Ti3MoAl8 [Amm2], neutral Ti-on-Al antisite (next to 8 Al, 2 Mo and 2 Ti), 36-atom cell, from the pure elements; optB88-vdW (remark: doubtful: it includes the strain energy of another functional's geometry); formation enthalpy 0.23 eV